formula, space group, system, functional, remark, result
lanthanum hafnium niobium oxide (LaHfNbO₆), P3̄1c, -0.5% biaxial strain in the (0001) plane, HSE, -, calculated lowest direct bandgap 5.431 eV
AlGa₂N₂As, Cm, -, r²SCAN, -, min. optical phonon freq. at Γ (imag. as negative) 110.7 cm^-1
Sr4PbTe3Se2, Cm, -, rev-vdW-DF2, doubtful, CBM effective mass 0.18 m₀
hafnium titanium carbide (Hf₂Ti₂C), P3̄m1, -, GGA-PBEsol, -, density of states within about 0.2 eV of the Fermi energy 0.714 states/eV per atom; Voigt–Reuss–Hill shear modulus 72.47 GPa; E_Hill 182.8 GPa; elastic stiffness c11 268.0 GPa; elastic stiffness c12 85.31 GPa; elastic stiffness c13 61.00 GPa
Zr-V-Co compound Zr₃VCo₂, Fmm2, -, r²SCAN, -, average volume per atom 17 Å^3/atom
Pt2Mo-type VNi2, Immm, "+1.6% biaxial strain in the (010) plane, other dimensions held", MACE-MPA-0 (machine-learned potential), without LO-TO splitting, highest optical phonon frequency at Γ 212 cm^-1
ZnInAlS4, I-4, -, r2SCAN+D3(BJ)-ATM, -, CBM effective mass 0.26 m₀
yttrium cobalt zinc carbide (Y₂CoZnC), P4/mmm, -, GGA-PBEsol, without LO-TO splitting, highest optical phonon frequency at Γ 799 cm^-1
Na2Sn2O5, C2/m, -, r²SCAN, without LO-TO splitting, highest optical phonon frequency at Γ 838 cm^-1
HfW2SiC4, P3m1, -, r2SCAN+rVV10, -, average volume per atom 13 Å^3/atom
Rb3LiI8, Cm, -, r²SCAN, doubtful, CBM effective mass 1.33 m₀
barium zirconium lead oxide (Ba₃Zr₂PbO₉), P3̄m1, -, MACE-MPA-0 (machine-learned potential), -, ΔE_f -2.9 eV per atom
SrCuO2, Cmcm, at 2.5 GPa, r²SCAN, -, longest Sr bond length in the first coordination shell 2.641 Å; volume strain ε_V -2.583 %
lead mercury tin selenide (PbHgSn₂Se₄), Pmmm, -, TM, doubtful: it includes the strain energy of another functional's geometry, ΔE_f -0.4 eV per atom
YCuOSe, P4/nmm, -, MS-PBEl, -, ΔE_f -2.0 eV per atom
Cd₂Zn₂SSe₂Te, Amm2, -, HSE, -, calculated band gap 1.3 eV